First-principles data

- BaNi2In [Pmma]: r2SCAN meta-GGA permittivity at 633 nm (ε1) -1.9, permittivity at 633 nm (ε2) 14
- Ba$_{2}$Au$_{4}$AlSi$_{3}$ [P$\bar{4}$m2]: r2SCAN meta-GGA permittivity at 633 nm (ε1) -2.9, permittivity at 633 nm (ε2) 16